Calculations on a missing oxygen atom near the interface of o-HfO$_2$(100) on a-SiO$_2$ (at a depth of 0.6 Å in amorphous SiO$_2$ from interface 1, with 1 Hf and 1 Si nearest neighbors) with HSE (remark: one site in one model; shallow levels aren't counted; the carrier is trapped on other atoms nearby) yield a stable charge q for E$_F$ at the VBM of orthorhombic HfO$_2$ of 2 e and a most stable charge state for E$_F$ at the conduction band minimum of orthorhombic HfO$_2$ of -2 e.

With HISS, we obtain for a missing oxygen atom near the interface of o-HfO$_2$(100) on a-Al$_2$O$_3$ (interface 2, 4.6 Å deep in orthorhombic HfO$_2$, Hf coordination 3) (remark: one site in one model; shallow levels aren't counted) a stable charge q for E$_F$ at the VBM of orthorhombic HfO$_2$ of 2 e and a most stable charge state for E$_F$ at the conduction band minimum of orthorhombic HfO$_2$ of -2 e.